Calculations on Zr₈Ti₂Sb₇ (Pnnm, orthorhombic) with r2SCAN, from the Fermi surface yield an average plasma frequency ω_p of 1.78 eV.